DFT results

Calculations on ordered Mg0.75Zn0.25O (Pm-3m) with r2SCAN, under hydrostatic pressure yield a bulk modulus under hydrostatic pressure of 173 GPa.
Calculations on Al2GeO5 (C2/c) with r2SCAN, under hydrostatic pressure yield a bulk modulus under hydrostatic pressure of 234 GPa.
Calculations on Sr16AuZr7O32 (P-1) with r2SCAN, under hydrostatic pressure yield a bulk modulus under hydrostatic pressure of 121 GPa.
Calculations on Bi4Si3O12 (I-43d) with r2SCAN, under hydrostatic pressure yield a bulk modulus under hydrostatic pressure of 65 GPa.
With r2SCAN+U, under hydrostatic pressure, we obtain for tungsten(IV) oxide (P21) a bulk modulus under hydrostatic pressure of 242 GPa.
Calculations on TiTaFeCoAs2 (Pmn21) with r2SCAN, under hydrostatic pressure yield a bulk modulus under hydrostatic pressure of 193 GPa.
Calculations on ZrTaVIr3Sn2Bi (Cm) with r2SCAN, under hydrostatic pressure yield a bulk modulus under hydrostatic pressure of 169 GPa.
Calculations on Mg24Zn4CrV3O32 (Fmmm) with r2SCAN+U, under hydrostatic pressure yield a bulk modulus under hydrostatic pressure of 172 GPa.